| crystal | space group | method | sizes of the largest moments within atomic spheres (Co) [μB] |
|---|---|---|---|
| CoMoO3(SeO3)·H2O | P-1 | HSE06 | 2.64 |